First-principles data

| formula | system | method | remark | transition-state energy relative to the separated reactants [eV] | activation barrier from the adsorbed state [eV] | inhibitor-induced shift in transition-state energy (inhibited minus uninhibited surface, each at its best site) [eV] | adsorbed-product state energy with respect to the isolated reactants [eV] |
|---|---|---|---|---|---|---|---|
| β-Si3N4(0001) with 6.0 OH and 6.0 NH per nm² | reaction O-H* + Ru(tmm)(CO)3 → O-Ru(CO)3(tmm·H)* (Ru(tmm)(CO)3 = tricarbonyl(trimethylenemethane)ruthenium) at a full inhibitor layer of (dimethylamino)trimethylsilane (bound by SiMe3(NMe2) + H* → SiC3H9* + C2H7N; 2.0 per nm²), less one molecule per cell,, 1.50 nm² cell | rev-vdW-DF2//r2SCAN+rVV10 | not checked against measurements; the slab has a lower form | 0.77 | 1.34 | -0.09 | -0.42 |